DFT results

ThRuSi<sub>3</sub> (I4mm), (100)-oriented surface, t<sub>film</sub> = 4.2 Å by DFT-r2SCAN → mean nearest-neighbor separation 2.532 angstrom, vertical distance between the film's topmost and bottommost nuclei 2.271 angstrom, minimum atomic pair distance r<sub>min</sub> 2.380 angstrom
Mo2Ge3 (C2/m), neutral Mo interstitial, 30-atom cell by DFT-r2SCAN → D(E) averaged from about 0.4 eV below to about 0.4 eV above E<sub>F</sub> 0.458 states/eV per atom